Calculated properties

## Σ97 (940)[001] symmetric tilt grain boundary in fcc Cu
DFT-r2SCAN results
r_void,max (void center to nearest nucleus): 2.02 Å